First-principles data

PBE run on Na2PdAs2 (Cmcm) finished: density = 4.301 g/cm³, mean distance to the nearest neighbour = 2.723 Å, lattice constant a = 5.982 Å, lattice constant b = 13.56 Å, lattice constant c = 5.755 Å, mean distance from the Na site to its first shell of neighbours = 3.401 Å
r2SCAN run on wurtzite zinc selenide finished: calculated smallest direct gap = 1.757 eV; vs experimental value: band gap 2.83 eV (wurtzite)
rev-vdW-DF2 run on B₃N₂P (Cm) finished: transverse speed of sound in a polycrystal = 6.290 km/s, elastic Debye temperature = 975.2 K
SevenNet-0 (machine-learned potential) run on TaNbMoP₃ (R3) finished: volume = 15.5 Å³/atom